Computed values

Crystal & Space group & Case & measured & Functional & Result \\
\hline
MnFeNi2 & P4/mmm & -2% biaxial strain in the (001) plane & - & MEAM (force field) & volume 11.4 Å³/atom \\
lithium aluminium hydride (LiAlH$_4$) & P$\bar{4}$3m, No. 215 & +0.75% equibiaxial strain in (110) & unstrained LiAlH4 (P21/c): density 0.917 g/cm³ (relative density) & PBEsol & density 0.974 g/cm³; mean distance to the nearest neighbour 1.667 Å; shortest distance from Li to its first shell of neighbours 1.846 Å; longest distance from Li to its first shell of neighbours 1.848 Å; strain normal to the (110) plane -0.809 % \\
GaSc$_2$AlB$_2$N$_6$ & Cm, No. 8 & uniaxial strain ∥ [100]: +1% & - & PBE & lattice constant a 10.71 Å; lattice constant b 2.975 Å; lattice constant c 8.086 Å; density 3.826 g/cm³; mean distance to the nearest neighbour 1.737 Å; shortest distance from Sc to its first shell of neighbours 2.029 Å \\
Ta$_2$NbN$_3$ & Pmm2, No. 25 & uniaxial strain ∥ [010]: +3% & - & PBEsol & volume 11.4 Å³/atom \\